Computed values

| formula | system | method | remark | result |
|---|---|---|---|---|
| single Cs atom on freestanding monolayer h-BN with a tetravacancy (one N and its three nearest neighbours missing) | TS for passing through the sheet | r2SCAN+rVV10 | - | absolute out-of-plane displacement from the sheet mid-plane 0.16 Å; Bader partial charge of cesium 0.95 e; Cs magnetic moment (Hirshfeld) 0.07 μB; total magnetization 1 μB; nearest-neighbour Cs–N distance 2.60 Å; nearest-neighbour Cs–B distance 2.96 Å |
| gas-phase reaction AlH3(NMe3) + H2O → AlH2(OH)(NMe3) + H2 | - | CCSD(T)//PBE0-D3(BJ) | not checked against measurements | ΔH(298 K) of reaction -123.0 kJ/mol |
| α-cristobalite SiO2(101) with 4.9 Q3 silanols (single Si-OH) per nm² | reaction O-Hf(C5H5)(NMe2)2* + NH3 → O-Hf(NH2)(NMe2)2* + CpH (co-reactant's ligand exchange; following O-H* + HfCp(NMe2)3 → O-Hf(C5H5)(NMe2)2* + HNMe2; the grafted Hf is bonded to one O of the surface), surface cell area 1.63 nm² | r2SCAN+rVV10 | this method missed its lab check on barriers; a barrierless path may exist; a higher saddle may lie on the way | barrier height referenced to the adsorbed state 1.57 eV; ΔETS with reactants at infinite separation as reference 0.83 eV; ΔE‡_rev (adsorbed products) 0.38 eV; overall energy barrier including desorption (largest rise from any state to a later one) 1.71 eV |
| gas-phase reaction Mn(dmp)2 → Mn(dmp) + dmp | dmp: 3-dimethylaminopropyl | PBE0-D3(BJ) | not checked against measurements | DH_298 (bond dissociation enthalpy) 297.6 kJ/mol; ΔS(298 K, 1 bar) for the reaction 223 J/(mol K) |